Computed values

With r2SCAN on HSE06 geometries, we obtain for the (N_O + Sn_Hf) complex in monoclinic hafnium oxide (P21/c) (charge 0, spin 1/2, on the O site with 3 Hf at a mean 2.08 Å, about C1 symmetry, nucleus: Hf with 6 O at 2.03 to 2.23 Å and 1 N at 2.16 Å, 2.16 Å from the atom with the most spin) (remark: this charge is never the stable one; the isotropic part lacks core polarization) an A_iso(¹⁷⁷Hf) of -26.9 MHz and a dipolar ¹⁷⁷Hf hyperfine coupling constant T (A∥ = a_iso + 2T) of -1.02 MHz.